Ru₇Ir (space group P6̄m2) was studied in PET-OMAD-S (machine-learned potential), where its stiffness matrix element C44 equals 171.7 GPa, its Hill-averaged Poisson ratio equals 0.256, its polycrystalline longitudinal sound velocity equals 6.516 km s⁻¹, its transverse elastic wave velocity in the polycrystal equals 3.729 km s⁻¹ and its Debye temperature ΘD from the average sound velocity equals 519.4 K.
Within PBEsol, MnAg₂AuS₄ (space group I4̄2m) ((001) in-plane biaxial strain of +0.5%) is found to have a lowest Γ-point phonon frequency excluding acoustic modes (imaginary reported as negative) of -43.78 cm-1.